DFT results

PbGeSe2 (space group P4mm) / HSEsol / calculated smallest direct gap 1.141 eV